Si DB with Si_2O backbonding near the SiO2/Si(001) interface, 1.2 Å into the Si from interface 1, total charge 0, reaction: Si-H + H2O → Si-OH + H2 by HISS (remark: one path at one site in one model; not checked against measurements) => initial-state energy relative to the isolated neutral passivated site and gas-phase H2O -0.34 eV, transition-state energy E_TS referenced to the isolated neutral passivated dangling bond and H2O(g) 1.13 eV
MoO2* dissociation to MoO* + O* over the hexagonal MoSi2(10-11) surface with Si termination by optB88-vdW//rev-vdW-DF2 (remark: this method puts whole depositions too far uphill) => reaction energy for separately adsorbed reactants and products 0.35 eV